crystal, symmetry, case, theory, remark, surface energy [J/m²]
Tb4Ga2O9, P2_1/c, (010) surface, r2SCAN, -, 1.50
SrInSn4, Immm, (001) surface, r2SCAN, -, 0.48
Si2AsP, R3m, (0001) surface, r2SCAN+rVV10, -, 0.14
Ag2InGaTe2Se2, P1, (011) surface, r2SCAN, -, 0.32
MgZnS2, P-4m2, (100) surface, r2SCAN, -, 0.60
Te4S, C2, (10-2) surface, r2SCAN+rVV10, -, 0.21
WTc3, P42/mmc, (111) surface, r2SCAN, -, 3.04
La3CuAs2Te2, Fdd2, (100) surface, r2SCAN, perhaps lowered by a distortion, 0.81
Ag3Au3Ge10P12, C2, (112) surface, r2SCAN+rVV10, may be polar, 1.00
MgGa2SiAs4, I-4, (100) surface, r2SCAN+rVV10, -, 0.94
W2Se7, P3, (0001) surface, r2SCAN+rVV10, -, 0.15
Cs2CdGeTe4, Fddd, (013) surface, r2SCAN+rVV10, -, 0.23
PbBi2Te4, C2/c, (100) surface, r2SCAN+rVV10, may be polar, 0.49
Cd2SeS, P3m1, (11-20) surface, r2SCAN, -, 0.36
beryllium orthovanadate, P-4, (001) surface, r2SCAN, -, 1.08
Th4TiGe4MoN14, P-4, (211) surface, r2SCAN, -, 1.53